DFT results

rMS-RPBEl predicts that TiHf3Se4Te4 [P3m1, No. 156] has a density of states within about 0.4 eV of the Fermi level of 0.318 states/eV per atom.
HSE06 predicts that B substituting for N (next to 3 Hf and 3 Sc) in Sc5Hf3N8 [R-3m] (1 in 16) has a density of states within about 0.4 eV of the Fermi level of 0.137 states/eV per atom.
PBEsol predicts that Fe_{Ni} in Ga2NiRh4Mn [P4/mmm, No. 123] (substitution level 1/4) has a density of states within about 0.4 eV of the Fermi level of 0.720 states/eV per atom, a spin polarisation near the Fermi level of 1.25 %, a net spin moment of the cell of 26.84 μB and a largest spin moment on one atom of 3.523 μB.
r2SCAN+rVV10 gives Au_{Sc}^× in AuNi2Sc [P4/mmm, No. 123] (supercell size: 32 atoms) a density of states within about 0.4 eV of the Fermi level of 0.318 states/eV per atom.
LDA predicts that Bi_{Mn} in In2MnS2Se2 [Cm, No. 8] (substitution level 1/4) has a density of states within about 0.4 eV of the Fermi level of 0.223 states/eV per atom, a spin polarisation near the Fermi level of -5.29 %, a net spin moment of the cell of 4.862 μB and a largest spin moment on one atom of 4.385 μB.
PBEsol predicts that V_{La}^× (next to 2 As and 4 Se) in La8As3Se5 [R-3m, No. 166] (supercell size: 32 atoms) has a density of states within about 0.4 eV of the Fermi level of 0.414 states/eV per atom.
rSCAN gives Pb2Pt5Hf [I4/mmm, No. 139] a density of states within about 0.4 eV of the Fermi level of 0.450 states/eV per atom.
r2SCAN+SOC gives a neutral Zn vacancy in Hf2CuZn6 [P-3m1] (27-atom cell) a density of states within about 0.4 eV of the Fermi level of 0.604 states/eV per atom.
PBEsol predicts that V_{Cu}^× (next to 8 Al and 2 Ir) in Al8Cu2IrRu [P422, No. 89] (supercell size: 48 atoms) has a density of states within about 0.4 eV of the Fermi level of 0.443 states/eV per atom.
r2SCAN predicts that Ge substituting for In in Ca2Cu3InGa4 [P-4m2] (1 in 4) has a density of states within about 0.4 eV of the Fermi level of 0.355 states/eV per atom.
TM gives a neutral Ag vacancy in Ag4BiSb [F-43m] (24-atom cell) a density of states within about 0.4 eV of the Fermi level of 0.410 states/eV per atom.
HSE03 predicts that V_{Mo}^× (next to 4 Ta and 4 W) in Mo4W2Ta3 [P-3m1, No. 164] (supercell size: 36 atoms) has a density of states within about 0.4 eV of the Fermi level of 0.485 states/eV per atom.